Calculated properties

Crystal & Method & Remark & Result \\
\hline
film of hexagonal MoS2 (0001) on 4H SiC (0001)A & r2SCAN+rVV10 with dielectric-dependent hybrid r2SCAN band edges & this method missed its lab check & conduction band step from SiC to MoS2 -1.18 eV \\
film of cubic InP (110) on cubic AlSb (110) & HSE06 hybrid DFT & this method missed its lab check & conduction band step from AlSb to InP -0.94 eV \\